Computed values

MACE-MPA-0 (machine-learned potential) run on Ba2SrCd2 (P-3m1) finished: incompressibility = 16 GPa
PBEsol run on In4Al3As2P5 (R3m) finished: computed Eg = 0.64 eV
MACE-MPA-0 (machine-learned potential) run on BaCa2Mg (P4/mmm) (remark: without LO-TO splitting) finished: highest phonon wavenumber at q = 0 (without LO–TO splitting) = 172 cm^-1
HSE06 run on Cu3Sn (P6_3/mmc) (remark: without LO-TO splitting) finished: highest phonon wavenumber at q = 0 (without LO–TO splitting) = 204 cm^-1
r2SCAN run on Pb3HgS4 (P4/mmm) (remark: without LO-TO splitting) finished: highest phonon wavenumber at q = 0 (without LO–TO splitting) = 268 cm^-1
r2SCAN run on Sr2TiAlO6 (Fm-3m) finished: formation energy per atom = -3.22 eV per atom
r2SCAN+D3(BJ) run on ZrTiS4Br3Cl (P1) finished: average volume per atom = 24.7 Å^3/atom
r2SCAN+SOC run on Sr2YScPt4Zn2 (C222) finished: D(E) averaged from about 0.4 eV below to about 0.4 eV above EF = 0.504 states/eV per atom, ΔH_mix relative to SrScPt2Zn (I-4m2) and SrYPt2Zn (I-4m2) = 2.968 meV per atom
r2SCAN+SOC run on Zr2AgAl (P4/mmm), +1% strain applied along the [110] axis finished: ⟨vF⟩ = 3.600 10⁵ m/s, strain energy = 0.632 meV per atom, uniaxial stress (tension positive) = 1.043 GPa
r2SCAN+rVV10 run on Cd2HgSeTe2 (Cm) finished: computed smallest valence-to-conduction band gap at the same k-point = 0.412 eV
PBEsol run on Sr2IBr3 (P-4m2) finished: computed Eg = 3.63 eV
r2SCAN-L run on Ba2IrAgN (P4/mmm) finished: computed Eg = 0.00 eV
PBEsol run on TaPt2Ag (P4/mmm) finished: lowest ω_opt(Γ) (< 0 if imaginary) = 92.61 cm^-1
PBEsol run on EuMn2Sb2 (P-3m1) (remark: not the ground state) finished: formation energy per atom = -0.16 eV per atom
AM05 run on Au2AgIn (P4/mmm) finished: D(E) averaged from about 0.2 eV below to about 0.2 eV above EF = 0.338 states/eV per atom, ⟨vF⟩ = 10.35 10⁵ m/s
r2SCAN+D3(BJ) run on SnPt2Se6 (P-3m1), +0.5% biaxial strain in the (0001) plane (remark: without LO-TO splitting) finished: highest phonon wavenumber at q = 0 (without LO–TO splitting) = 259 cm^-1
MACE-MPA-0 (machine-learned potential) run on YLa2Ga3 (P4/mmm) (remark: without LO-TO splitting) finished: highest phonon wavenumber at q = 0 (without LO–TO splitting) = 138 cm^-1
PET-MAD-S 1.6 (machine-learned potential) run on SrLiSF (P4/nmm) finished: incompressibility = 54 GPa
SevenNet-0 (machine-learned potential) run on In5NP4 (R3m) finished: elastic stiffness c44 = 21.23 GPa, Voigt-Reuss-Hill Poisson ratio ν_VRH = 0.323, empirically estimated Vickers hardness = 3.767 GPa, aggregate compressional wave velocity VP = 4.403 km/s, transverse elastic wave velocity in the polycrystal = 2.253 km/s, Debye temperature derived from elastic moduli = 260.3 K
LDA run on Ba2Ag3P (Pmm2) finished: D(E) averaged from about 0.2 eV below to about 0.2 eV above EF = 0.421 states/eV per atom
HSE06 run on Pt4Pd3Al (I4/mmm) finished: computed Eg = 0.00 eV
WC run on Fe2CuAl3 (P4/mmm), +1.5% strain applied along the [110] axis finished: net magnetic moment μ = 0.03 μB/atom
LDA run on Mo2Ru (I4/mmm), on the lattice of Ta2Ru finished: D(E) averaged from about 0.2 eV below to about 0.2 eV above EF = 1.320 states/eV per atom, ⟨vF⟩ = 3.928 10⁵ m/s
r2SCAN+SOC run on Cd2Hg2ZnSe5 (R3m) (remark: doubtful: the gap is so narrow that the bands may be crossed or inverted) finished: computed smallest valence-to-conduction band gap at the same k-point = 0.037 eV